Computed values

We ran r2SCAN+rVV10//rev-vdW-DF2 on the reaction 31 Ni(CH2CHCH2)Cp(g) + 6 Si2Cl6(g) + 18 H2(g) → Ni31Si12(s) + 31 CpH(g) + 31 CH2CCH2(g) + 36 HCl(g) (remark: this method missed its lab check, putting depositions too far uphill) and found that its electronic reaction energy is 39.80 eV, its reaction free energy with each gas at 1 bar (200 °C) is 3.45 eV, its reaction free energy with each gas at 1 bar (300 °C) is -3.52 eV and its reaction free energy with each gas at 1 bar (400 °C) is -10.33 eV.
When As in place of one Al atom 4.0 Å below the Al-terminated Al3Ta(110) surface is calculated with r2SCAN+rVV10 on rescaled rev-vdW-DF2 geometries (remark: the same calculation in rev-vdW-DF2 missed its lab check on pure metals), the substitution energy (As taken from gaseous AsH3 minus 3/2 H2, Al returned to solid Al) is 0.36 eV.
When a Ga atom (bonded to 4 O at 1.86 to 1.91 Å) in indium gallium oxide (amorphous, 1 In per 5 Ga) (pristine structure from quench run 1) is calculated with DFT-r2SCAN (remark: such values missed their lab check; a learned potential made the glass), the quadrupole coupling C_Q of ⁷¹Ga is 12.3 MHz and the field-gradient asymmetry η is 0.06.
We ran r2SCAN+rVV10 on the reaction O-H* + SiMe2(NMe2)2 → O-SiMe2(NMe2)* + HNMe2 (first ligand exchange) on hydroxylated α-cristobalite SiO2(101) with 4.9 single silanols per nm² (lateral cell area of 1.63 nm²) (remark: this method missed its lab check on barriers; a higher saddle may lie on the way; the by-product is still bonded) and found that its reverse barrier (from the adsorbed products) is 0.01 eV.
We ran CCSD(T)//ωB97X-D3(BJ) on e + IrOI2 → I + IrOI+ + 2e (dissociative ionization, gas phase) (remark: not checked against measurements; some of this molecule's thresholds have a large triples correction; includes a large, rough spin-orbit shift; a ground state's spin is unsure) and found that its thermochemical threshold energy at 0 K is 11.50 eV.
We ran LDA on r2SCAN+rVV10 geometries on Sc_Al–Sc_Al pair at the 180° (10-10) domain wall in wurtzite AlN (IDB* zigzag wall, q = 0, defect sites (0.333, 0.667, 0) and (-0.667, -0.333, 0) in the paraelectric reference cell, 185 Å² of wall per defect, wall kept planar as it moves) (remark: not checked against measurements) and found that its highest overall climb for the wall to pass the defect (easier direction) is 5.880 eV, its highest overall climb for the wall to pass the defect (harder direction) is 5.883 eV and its barrier for the same area of wall without the defect is 5.791 eV.
When froodite (PdBi2) (r2SCAN-relaxed structure, b < c < a) is calculated with DFT-r2SCAN, the product ρλ of resistivity and mean free path (constant mean free path, from the conductivity's mean over directions) is 17.5 ×10⁻¹⁶ Ω m².
When the 18 non-hydroxyl O atoms (those within 4 Å of the defect) at an O vacancy holding two H (charge +2; as one H on metal and a hydroxyl; the missing O was bonded to 2 In and 2 Zn; nearest metals In at 1.9 Å, In at 2.1 Å, Zn at 2.4 Å, Zn at 3.1 Å and Ga at 3.6 Å) in InGaZnO4 in a low-density amorphous state at 5.53 g/cm³ is calculated with DFT-r2SCAN (remark: not checked against measurements; a learned potential made the glass; without the cell's charged background, about 0.2 eV higher per unit of positive charge), the mean initial-state O 1s binding-energy shift (relative to the same atoms without the defect) is 0.26 eV.
We ran DFT-r2SCAN on A15 Nb3Ga (r2SCAN-optimized geometry) (remark: the lattice has imaginary phonons at 295 K in one or more functionals) and found that its mean Fermi velocity is 3.27 ×10⁵ m/s.
We ran r2SCAN-D4//ωB97X-D3(BJ) on dissociative electron ionisation of an isolated SiH(OSiH3) molecule into SiH⁺, neutral SiH3O and 2 outgoing electrons (remark: not checked against measurements) and found that its thermochemical threshold energy at 0 K is 13.24 eV.
When the reaction N-H* + MoO2Cl2 → N-MoO2Cl* + HCl at a full inhibitor layer of benzotriazole (bound by benzotriazole + NH2* → C6H4N3* + NH3; 3.4 per nm²), less one molecule per cell, on a-Si3N4 slab terminated by NH2 (4.3 nm⁻²) and NH (4.3 nm⁻²) (surface cell area 1.16 nm², p = 10 Pa) is calculated with transition-state theory on optB88-vdW//r2SCAN+rVV10 (remark: not checked against measurements; its edge-sharing tetrahedra may be unusually reactive; one patch of a glass that a learned potential made; the slab has a lower form; with estimated vibrations), the log10 of the net rate per site in s⁻¹, ignoring competing reactions (250 °C) is -3.6, the log10 of the net rate per site in s⁻¹, ignoring competing reactions (400 °C) is -2.9 and the log10 of the net rate per site in s⁻¹, ignoring competing reactions (550 °C) is -2.4.
When the breaking of the Si-O bond in a cluster model of SiO2, Si(OH)F2-OSiH3, by aqueous H2O2 along a pathway that preserves the latter's O-O bond (associative alternative to the lowest reaction path identified, at 1 M etchant with 3 more explicit waters) is calculated with ωB97M-V/SMD//B3LYP-D4 (remark: this method missed its lab check), the Gibbs energy barrier at 25 °C (largest rise from the reactants or any minimum reached first) is 69.3 kJ/mol.
When Al-doped rutile TiO2 with 2 Al replacing Ti and 1 O vacancy per 16 formula units (lowest in energy of the configurations sampled, (110) film fully strained on IrO2, Cm structure, undistorted rutile axes a ≤ b, monodomain at 0 K with strain held fixed) is calculated with r2SCAN+rVV10 with PBEsol's Born charges and ε∞ (remark: this method missed its lab check; the rutile cell can't hold a distortion that may lower it; for one orientation of the dopants; the cell is polar, so this may be a frozen ferroelectric's response; undoped rutile TiO2 comes out much too soft), the mean static permittivity is 77.9, the static permittivity normal to the film is 49.9, the static permittivity along a is 64.9, the static permittivity along b is 64.9 and the static permittivity along c is 104.
We ran LAK on PtCu3 (Pm-3m) (r2SCAN-optimized geometry) and found that its product ρλ of resistivity and mean free path (constant mean free path) is 8.79 ×10⁻¹⁶ Ω m².
We ran ωB97M-V/SMD//B3LYP-D4 with no outer waters on the binding of the C2H4NO2⁻ anion to [Pt(H2O)4]²⁺ yielding [Pt(C2H4NO2)(H2O)2]⁺ + 2 H2O in water (ligand, in any protonation state: glycinate) (remark: this method missed its lab check; the method's mean absolute error on like measurements is 8.1 log units) and found that its log10 of the binding constant at 25 °C is 30.6 and its standard Gibbs energy of reaction at 25 °C is -174.4 kJ/mol.
We ran LDA on PBEsol geometries on Si randomly substituted for Mo in Mo3Si (trimolybdenum silicide) (Pm-3n) (c = 3.1/100 per lattice site, or 4% relative to Mo sites only) and found that its density of states at the Fermi level is 0.50 states/(eV atom).
We ran PBEsol + non-self-consistent spin-orbit coupling on rescaled r2SCAN geometries on a substrate-free layer, 1.71 nm thick, parallel to the (100) plane of PtAl (P213) (thickness: 14 atomic layers, termination on both faces: Al/Pt cut 0.92 Å above the next Al/Pt layer, temperature: 300 K, current direction: more conductive in-plane <100>) (remark: not checked against measurements) and found that its ballistic conductance per width (Fermi level shifted by -0.2 eV) is 5.14 G₀/nm, its ballistic conductance per width (Fermi level shifted by -0.1 eV) is 4.30 G₀/nm, its ballistic conductance per width (Fermi level shifted by +0.1 eV) is 5.16 G₀/nm and its ballistic conductance per width (Fermi level shifted by +0.2 eV) is 5.67 G₀/nm.
We ran r2SCAN-D4/SMD//B3LYP-D4 on the aqueous reaction Si(NH2)3-NHSiH3 + HF + HCl (Si–N cleavage, silicon nitride cluster model) (1 M pre-complexed etchant, +3 explicit H2O, associative route) (remark: this method missed its lab check) and found that its Gibbs energy of the reactant complex relative to the separated reactants (25 °C) is -40.2 kJ/mol, its Gibbs energy of the first transition state relative to the separated reactants (Si-F forms, 25 °C) is -23.4 kJ/mol, its Gibbs energy of the first intermediate relative to the separated reactants (adduct, 25 °C) is -115.8 kJ/mol, its Gibbs energy of the second transition state relative to the separated reactants (Si-O forms, 25 °C) is -60.6 kJ/mol, its Gibbs energy of the second intermediate relative to the separated reactants (adduct, 25 °C) is -72.6 kJ/mol and its Gibbs energy of the third transition state relative to the separated reactants (2 H transfers, 25 °C) is -78.5 kJ/mol.
When YNi12B6 (R-3m) (r2SCAN structure) is calculated with LAK + Boltzmann transport with a constant mean free path (remark: the same calculation in r2SCAN missed its lab check), the ordinary weak-field Hall coefficient at 295 K (negative if electron-like) (field along a) is -1.11 ×10⁻¹⁰ m³/C, the ordinary weak-field Hall coefficient at 295 K (negative if electron-like) (field along c) is 1.41 ×10⁻¹⁰ m³/C and the ordinary weak-field Hall coefficient at 295 K (negative if electron-like) (averaged over directions) is -0.271 ×10⁻¹⁰ m³/C.
When an O atom (bonded to 2 In and 1 Zn; 2.92 Å from the defect) at an O vacancy holding one H (charge +1; as H on metal; the missing O was bonded to 2 In, 1 Ga and 1 Zn; nearest metals In at 1.8 Å, Zn at 2.2 Å, Ga at 2.2 Å, In at 2.5 Å and Zn at 3.4 Å) in amorphous In-Ga-Zn oxide (In:Ga:Zn = 1:3:6) is calculated with HSE06 on r2SCAN geometries (remark: such values missed their lab check; a learned potential made the glass; includes a lasting rearrangement of the glass), the quadrupole coupling C_Q of ¹⁷O is 3.79 MHz.
When the elementary step CH2C* + * → CH2* + C* on Ir(211) is calculated with optB88-vdW//rev-vdW-DF2 (remark: the same calculation in rev-vdW-DF2 missed its lab check), the activation barrier from the adsorbed reactant is 1.62 eV.
When a 5-layer stack of MoS2 in AbA BaB CbC BcB CbC stacking (sites lettered from the bottom, anions in capitals) is calculated with optB86b-vdW (remark: not checked against measurements), the mean electrostatic potential at layer 2's atoms minus layer 1's (from the bottom) is 8.9 mV, the mean electrostatic potential at layer 3's atoms minus layer 2's (from the bottom) is 56.9 mV, the mean electrostatic potential at layer 4's atoms minus layer 3's (from the bottom) is 0.0 mV and the mean electrostatic potential at layer 5's atoms minus layer 4's (from the bottom) is -7.6 mV.
We ran DD-PBE0 on a-Ga-Zn-O (Ga:Zn = 1:2) containing an H_i defect (mean across sites) (remark: a learned potential made the glass; not checked against measurements; in r2SCAN it would probably ionise first at some sites) and found that its lowest single-hop barrier (charge -1, H moves among the metals) is 0.82 eV.
When the (0001) I2 intrinsic stacking fault in InAs (indium arsenide) (P63mc) is calculated with HSE06 on r2SCAN geometries, the fault energy is -27.2 mJ/m².
We ran r2SCAN+rVV10 on rescaled rev-vdW-DF2 geometries on I in place of one Rh atom 2.3 Å below the Al/Rh-terminated RhAl(110) surface (remark: the same calculation in rev-vdW-DF2 missed its lab check on pure metals; metastable, as a structure with a displaced host atom lies over 1 eV lower) and found that its substitution energy (I taken from gaseous HI minus ½ H2, Rh returned to solid Rh) is 6.20 eV and its segregation energy (from the like site 4.3 Å deep, negative if this site is favored) is -1.49 eV.
When the dissociative (e,2e) reaction of gas-phase InH2Cl leading to neutral InHCl and the H⁺ ion is calculated with CCSD(T)//ωB97X-D3(BJ) (remark: not checked against measurements), the thermochemical threshold energy at 0 K is 16.54 eV.
When an ordered monolayer of the sulfonic acid C18H38O3S (R-SO3H → RSO3* + H*, R = octadecyl, H* on a surface anion) on adsorbate-free monoclinic ZrO2(-111) surface (surface density 2.25 molecules per nm², 1 in each cell) is calculated with rev-vdW-DF2, the number of gauche bonds in the tails is 0 per cell, the mean number of bonds to the surface is 2 per molecule and the mean bond length from the molecule's O to the surface's Zr is 2.25 Å.
When the ligand transfer F* + SiCl4 → Cl* + SiFCl3, which hands Cl to a top Al atom (originally bonded to 6 F; already with 2 Cl in place of as many F) on α-AlF3(01-12), six-coordinated site (A = 1.92 nm² per surface cell) is calculated with r2SCAN+rVV10 (remark: this method missed its lab check on barriers; the products lie above the transition state; the saddle covers only part of the step), the activation barrier (from the adsorbed state) is 0.71 eV and the transition-state energy (relative to the separated reactants) is 0.04 eV.
When the reaction Ta(NH2)Cp(CO)* → TaCp(NH)(CO)* + H* on N-terminated ε-TaN(10-11) is calculated with r2SCAN+rVV10//rev-vdW-DF2 (remark: the same calculation in rev-vdW-DF2 missed its lab check), the activation barrier from the adsorbed reactant is 1.15 eV.
We ran DD-PBE0 on a-In-Ga-O (In:Ga = 2:1) containing an H_i defect (remark: a learned potential made the glass; not checked against measurements; only 12 of 32 sites gave a value; in r2SCAN it would probably ionise first at some sites; a larger cell would probably lower r2SCAN's barrier at most sites) and found that its standard deviation over sites of the lowest single-hop barrier (charge -1, from H on metal to a hydroxyl) is 0.54 eV.
We ran HISS on V_Hf in monoclinic hafnia (P21/c) (total spin moment of 1 μB in the -1 charge state and 0 μB in the -2 charge state, with a metastable structure in the -2 charge state) (remark: one charge is never the lowest (negative U); the host also self-traps holes; such values missed their lab check) and found that its vertical emission energy if radiative (hole capture at charge -2) is 1.08 eV and its vertical photoionization energy (hole release from charge -1) is 5.08 eV.
When LaZnSn (P63/mmc) (r2SCAN-optimized geometry) is calculated with r2SCAN + Boltzmann transport with a constant relaxation time (remark: this method missed its lab check on Hall coefficients for a constant mean free path; the mean Hall coefficient's sign depends on the scattering that is assumed), the ordinary weak-field Hall coefficient at 295 K (negative if electron-like) (field along a) is 1.14 ×10⁻¹⁰ m³/C, the ordinary weak-field Hall coefficient at 295 K (negative if electron-like) (field along c) is 16.2 ×10⁻¹⁰ m³/C and the ordinary weak-field Hall coefficient at 295 K (negative if electron-like) (averaged over directions) is 6.15 ×10⁻¹⁰ m³/C.